First-principles data

monoclinic hafnia (P21/c), In substitutional on Hf (In(Hf)), charge 0, spin 1/2, about C1 symmetry, nucleus: O with 2 Hf at 2.07 to 2.11 Å, 1 O at 2.33 Å and 1 In at 2.49 Å, with the most spin by DFT-HSE06 (remark: a lower, rearranged state exists) → ¹⁷O principal hyperfine coupling constant (smallest in magnitude) 49.5 MHz, ¹⁷O HFC principal value Aii (second largest in magnitude) 51.2 MHz, largest-magnitude principal value of the ¹⁷O hyperfine tensor -246 MHz, core-polarization contribution to the ¹⁷O isotropic hyperfine coupling constant 84.5 MHz
alpha-quartz SiO2 (P3221), Ge on Si's site next to N on O's site, charge 0, spin 1/2, about C1 symmetry, nucleus: O with 2 Si at 1.61 Å, 3.13 Å from the atom with the most spin by DFT-HSE06 → ¹⁷O principal hyperfine coupling constant (smallest in magnitude) -0.45 MHz, ¹⁷O HFC principal value Aii (second largest in magnitude) -0.47 MHz, largest-magnitude principal value of the ¹⁷O hyperfine tensor -2.60 MHz, core-polarization contribution to the ¹⁷O isotropic hyperfine coupling constant 0.34 MHz
alpha-Al2O3 (R-3c), N on O's site next to a vacancy of O, charge 0, spin 1/2, about C1 symmetry, nucleus: O with 4 Al at 1.88 to 2.00 Å, 1.94 Å from the atom with the most spin by DFT-HSE06 → ¹⁷O principal hyperfine coupling constant (smallest in magnitude) -24.7 MHz, ¹⁷O HFC principal value Aii (second largest in magnitude) -24.8 MHz, largest-magnitude principal value of the ¹⁷O hyperfine tensor -37.9 MHz, core-polarization contribution to the ¹⁷O isotropic hyperfine coupling constant 2.94 MHz
4H-silicon carbide, H-O pair (H(i)–O(i)), 4H polytype, charge 0, spin 1/2, about C1 symmetry, nucleus: O with 1 C at 1.41 Å and 2 Si at 1.73 to 1.87 Å, part of the defect, 1.87 Å from the atom with the most spin by DFT-HSE06 (remark: this charge is never the stable one) → ¹⁷O principal hyperfine coupling constant (smallest in magnitude) -62.1 MHz, ¹⁷O HFC principal value Aii (second largest in magnitude) -62.3 MHz, largest-magnitude principal value of the ¹⁷O hyperfine tensor -63.3 MHz, core-polarization contribution to the ¹⁷O isotropic hyperfine coupling constant -1.23 MHz